Computed values

According to PBEsol with a finer k-mesh on r2SCAN+rVV10 geometries, a short-circuited metal-ferroelectric-metal capacitor of P4mm PbTiO₃(001) with RuO₂-terminated SrRuO₃(001) as the metal (17 cation planes thick, ending in PbO, cubic perovskite SrRuO3 strained to fit the film, abrupt single-domain model, with Ca in place of all the outermost cations at its top interface, at the bottom electrode) (remark: the same calculation in r2SCAN+rVV10 missed its lab check; sensitive to spin; a band edge is near the Fermi level in r2SCAN+rVV10, so carriers may spill into the film; includes any change in the interface's bonding) has a change in the electron barrier on polarization switching (pointing away from the electrode minus toward it) of 1.02 eV.
At the r2SCAN+rVV10 level, a short-circuited W(110)/HfO₂(001)/W(110) capacitor with a polar Pca2_1 film (8 cation planes thick, bcc W strained to fit the film, abrupt single-domain model, polarization counted from cubic fluorite, with 1/2 O added and 1/2 H added for each outermost cation at its top interface, at the bottom electrode) (remark: this method missed its lab check; includes any change in the interface's bonding) shows a change in the electron barrier on polarization switching (pointing away from the electrode minus toward it) of -0.56 eV and an effective screening length of -0.043 Å.
According to LDA on r2SCAN+rVV10 geometries, a shorted capacitor of polar (Pca21) Hf0.5Zr0.5O2 (001) between Ti-ended TiN(111) electrodes (8 cation planes thick, ordered alloy, rock-salt TiN strained to fit the film, abrupt single-domain model, polarization counted from cubic fluorite, with 1 O removed for each outermost cation at its top interface, at the bottom electrode) (remark: the same calculation in r2SCAN+rVV10 missed its lab check; a band edge is near the Fermi level in r2SCAN+rVV10, so carriers may spill into the film; electrons in the film probably pin an interface's barrier; includes any change in the interface's bonding) has a change in the electron barrier on polarization switching (pointing away from the electrode minus toward it) of 0.35 eV.
According to TASK on r2SCAN+rVV10 geometries, a short-circuited Mo(110)/Hf₀.₅Zr₀.₅O₂(001)/Mo(110) capacitor with a polar Pca2_1 film (8 cation planes thick, ordered alloy, bcc Mo strained to fit the film, abrupt single-domain model, polarization counted from cubic fluorite, with Pt in place of the metal of the electrode's first plane at its top interface, at the bottom electrode) (remark: the same calculation in r2SCAN+rVV10 missed its lab check; an electrode reconstructed; includes any change in the interface's bonding) has a change in the electron barrier on polarization switching (pointing away from the electrode minus toward it) of 0.40 eV.
According to r2SCAN+rVV10, an orthorhombic (Pca2_1) Hf₀.₅Zr₀.₅O₂(001) ferroelectric capacitor with O-terminated IrO₂(100) electrodes at zero bias (8 cation planes thick, ordered alloy, rutile IrO2 strained to fit the film, abrupt single-domain model, polarization counted from cubic fluorite, with 1/2 O removed and 1/2 F added for each outermost cation at its top interface, at the top electrode) (remark: this method missed its lab check; an electrode reconstructed; includes any change in the interface's bonding) has a change in the electron barrier on polarization switching (pointing away from the electrode minus toward it) of 0.93 eV and an effective screening length of 0.123 Å.
At the RPBE on r2SCAN+rVV10 geometries level, a shorted capacitor of wurtzite AlN (0001) between Pt(111) electrodes (8 cation planes thick, fcc Pt strained to fit the film, abrupt single-domain model, with 2/3 N added for each outermost cation at its top interface, at the bottom electrode) (remark: the same calculation in r2SCAN+rVV10 missed its lab check; an electrode reconstructed; includes any change in the interface's bonding) shows a change in the electron barrier on polarization switching (pointing away from the electrode minus toward it) of 0.01 eV.
According to RPBE on r2SCAN+rVV10 geometries, a shorted capacitor of tetragonal (P4mm) PbZr0.5Ti0.5O3 (001) between Co-ended CoAl(001) electrodes (17 cation planes thick, ending in (Zr,Ti)O2, ordered alloy, CsCl-type CoAl strained to fit the film, abrupt single-domain model) (remark: the same calculation in r2SCAN+rVV10 missed its lab check; sensitive to spin; a band edge is near the Fermi level in r2SCAN+rVV10, so carriers may spill into the film; includes any change in the interface's bonding) has a change in the electron barrier on polarization switching (pointing away from the electrode minus toward it) of 1.18 eV.
According to spin-polarized r2SCAN+rVV10 on geometries relaxed without spin, a short-circuited metal-ferroelectric-metal stack of orthorhombic Pca2_1 Hf₀.₅Zr₀.₅O₂(001) with SrO-terminated SrVO₃(001) on both sides (8 cation planes thick, ordered alloy, cubic perovskite SrVO3 strained to fit the film, abrupt single-domain model, polarization counted from cubic fluorite) (remark: the same calculation in r2SCAN+rVV10 missed its lab check; the electrode is strained by up to 6.8%; sensitive to spin; includes any change in the interface's bonding) has a change in the electron barrier on polarization switching (pointing away from the electrode minus toward it) of -0.76 eV.
According to spin-polarized r2SCAN+rVV10 on geometries relaxed without spin, a wurtzite Al₀.₆₇Sc₀.₃₃N(0001) film sandwiched between two Pt(111) electrodes under short-circuit boundary conditions (8 cation planes thick, ordered alloy with zigzag chains of the rarer cation, fcc Pt strained to fit the film, single domain, with 1/3 O added for each outermost cation at its top interface, at the bottom electrode) (remark: the same calculation in r2SCAN+rVV10 missed its lab check; an interface reacted; includes any change in the interface's bonding) has a change in the electron barrier on polarization switching (pointing away from the electrode minus toward it) of -0.57 eV.
At the TASK on r2SCAN+rVV10 geometries level, a wurtzite Al₀.₆₇Sc₀.₃₃N(0001) film sandwiched between two Mo(110) electrodes under short-circuit boundary conditions (8 cation planes thick, ordered alloy with zigzag chains of the rarer cation, bcc Mo strained to fit the film, abrupt single-domain model, with Hf in place of all the outermost cations at its top interface, at the top electrode) (remark: the same calculation in r2SCAN+rVV10 missed its lab check; includes any change in the interface's bonding) shows a change in the electron barrier on polarization switching (pointing away from the electrode minus toward it) of -0.17 eV.
According to RPBE on r2SCAN+rVV10 geometries, a shorted capacitor of polar (Pca21) Hf0.5Zr0.5O2 (111) between Pt(111) electrodes (6 cation planes thick, ordered alloy, fcc Pt strained to fit the film, abrupt single-domain model, polarization counted from cubic fluorite, with 1/2 O removed and 1/2 N added for each outermost cation at its top interface, at the top electrode) (remark: the same calculation in r2SCAN+rVV10 missed its lab check; an electrode reconstructed; includes any change in the interface's bonding) has a change in the electron barrier on polarization switching (pointing away from the electrode minus toward it) of -0.13 eV.
According to LDA on r2SCAN+rVV10 geometries, the Ir(111)/Pca2_1-Hf₀.₅Zr₀.₅O₂(111)/Ir(111) junction in short circuit (6 cation planes thick, ordered alloy, fcc Ir strained to fit the film, abrupt single-domain model, polarization counted from cubic fluorite, with 1 O removed for each outermost cation at its top interface, at the top electrode) (remark: the same calculation in r2SCAN+rVV10 missed its lab check; includes any change in the interface's bonding) has a change in the electron barrier on polarization switching (pointing away from the electrode minus toward it) of 0.25 eV.